DFT results

Na₂BaNpCl₈ (P2/m); r2SCAN+U; volume: 31.1 Å³/atom
ZrAg₃ (Pmmn); r2SCAN; plasma frequency: 3.73 eV; rms Fermi velocity: 3.85 ×10⁵ m/s; resistivity times mean free path: 14.5 ×10⁻¹⁶ Ω m²; lowest plasma frequency: 3.22 eV; highest plasma frequency: 4.57 eV; resistivity times mean free path along best axis: 9.60 ×10⁻¹⁶ Ω m²
Mg₂V(PO₄)(P₂O₇) (P2₁/c); r2SCAN+U; distance to the next valence band of its spin: 0.00 eV; distance to the valence top of the other spin: 1.33 eV
CsRuV2O8 (C2/m); r2SCAN shifted to the HSE06 gap; refractive index at 589 nm (at 25° from c): 2.24; refractive index at 589 nm (at 20° from a): 2.31; refractive index at 589 nm (along b): 2.68